First-principles data

Task: estimate the TASK on r²SCAN+rVV10 geometries result for a short-circuited Ir(001)/BaTiO3(001)/Ir(001) capacitor with a tetragonal P4mm film (16 cation planes thick, ending in TiO2 below and BaO above, fcc Ir strained to fit the film, abrupt single-domain model, polarized toward the top interface) (remark: the same calculation in HSE06 missed its lab check).
Answer: electron barrier (interface that the polarization points away from) 0.59 eV, electron barrier (interface that the polarization points toward) 1.18 eV, hole barrier (interface that the polarization points away from) 2.04 eV and hole barrier (interface that the polarization points toward) 1.45 eV

Q: What does r2SCAN give for O-vacancy defect near the interface of an amorphous Al2O3 film on amorphous InGaZnO4 (distance from interface 1 into the amorphous InGaZnO4: 1.5 Å) (remark: one site in one model; shallow levels aren't counted; a nearby site is lower; a lower state of another sort isn't counted; a lower structure may be missing)?
A: The stable charge across the gap of amorphous InGaZnO4 is 2 e.

Task: estimate the r2SCAN result for N on O's site in amorphous In-Ga-Zn oxide (In:Ga:Zn = 1:1:4) (at an O site originally bonded to Ga at 1.82 Å, Zn at 1.89 Å, Zn at 1.92 Å, Fermi level at the conduction band minimum, against ½N2 and ½O2) (remark: a learned potential made the glass; not checked against measurements, and a related check on crystals missed; a single hole may be bound too weakly; one site in one model).
Answer: formation energy (charge 0) 4.23 eV

Task: estimate the detailed balance with unit sticking on r²SCAN+rVV10//rev-vdW-DF2 result for WOI on tetragonal WSi2(112) with Si termination (remark: the same calculation in rev-vdW-DF2 missed its lab check on binding energies).
Answer: log10 of the desorption rate constant in s⁻¹ (200 °C) -48.8, log10 of the desorption rate constant in s⁻¹ (300 °C) -37.0 and log10 of the desorption rate constant in s⁻¹ (400 °C) -28.8

Q: What does PBEsol give for rock salt Al0.75Sc0.25N with Zr on 6.25% of the cation sites and compensating vacancies on 2.08% of the cation sites (stress-free, one quasi-random Al32Sc12Zr3N48 cell) (remark: not checked against measurements)?
A: The lattice constant a is 4.216 Å.

Q: What does PBEsol give for tantalum segregated at the Mo(110)∥Ru(0001) coincidence interface (one solute atom per 1.05 nm², with Ru strained 3% and 0.9% to fit a 15:16 surface-cell match at 24.7° rotation) (remark: the same calculation in r2SCAN missed its lab check; an idealized interface, with no sites tried inside the Ru)?
A: The Rice-Wang change in the work of separation per solute atom (negative if embrittling) (solute on the Ru fracture surface) is 1.02 eV.

Task: estimate the r2SCAN result for an Y substitutional on Al in B3 aluminum phosphide.
Answer: Bader charge of the Y atom (defect charge 0) 1.82 e

Task: estimate the PBEsol result for hcp-Hf symmetric tilt GB, GB plane (11-22), tilt axis [1-100] (remark: the same calculation in r2SCAN missed its lab check; the boundary is a wide layer).
Answer: grain boundary energy 0.379 J/m²